First-principles data

Calculations on a magnesium adatom on iridium (111) with r2SCAN+rVV10 yield a d_min(adatom–Ir) at the saddle point of the lowest-energy hopping path of 2.53 Å, a saddle-point height over the outermost atom of the clean surface, lowest-energy hopping path of 2.10 Å, a Bader charge at the transition state for the most favourable hop of 1.39 e and a magnitude of the Hirshfeld atomic spin population N↑ − N↓ of the adatom at the easiest hop's saddle point of 0.00 μ_B.